Calculated properties

crystal  space group  system  method  remark  direct multiphonon-emission cross section for valence-band hole capture at room temperature, q = +1 [cm²]  direct multiphonon-emission cross section for valence-band hole capture at 150 K, q = +1 [cm²]  direct multiphonon-emission cross section for valence-band hole capture at 450 K, q = +1 [cm²]  direct multiphonon hole capture coefficient at room temperature for the defect in charge state +1 [cm³/s]  thermal activation energy of σp near 300 K, hole capture by the defect in charge state +1 [eV]
monoclinic HfO2  P21/c  Re on Hf's site, net spin 1 μB at charge +2 and 2 μB at charge +1  HSE06 + one-dimensional multiphonon theory  the host also self-traps holes; from an extrapolated curve; such values missed their lab check badly, and real capture can be far faster  9.9e-21  5.4e-22  6.2e-20  6.5e-14  0.12